formula; method; specific interfacial energy [J m⁻²]
PdSi/GaP(110) interface; r2SCAN; 0.87